CdRb6O4 (space group P6_3mc, #186); r2SCAN+rVV10; ρ: 4.75 g/cc; signed distance to the hull of all other phases (positive above): -44 meV per atom; atomization energy per atom: 2.85 eV/atom
Pd4RbAs2 (space group R-3m, #166); r²SCAN; E_f: -0.4 eV/atom
InKRb2F6 (space group P2_1/c, #14); r²SCAN; net magnetization: 0.0 μB/atom
GeSbI2 (space group P-3m1, #164); r2SCAN+rVV10; ρ: 5.25 g/cc; signed distance to the hull of all other phases (positive above): 38 meV per atom; atomization energy per atom: 2.65 eV/atom